Calculated properties

Within r²SCAN with HSE06 band edges, Si incorporated on the Al sublattice (Si(Al)) in cubic Al3InP4 [No. 215] (ordered alloy, elemental reference states for all atomic chemical potentials) (remark: not checked against measurements) is found to have a formation energy with the Fermi level at midgap of 1.22 eV and an equilibrium charge state for a mid-gap Fermi level of 1 e.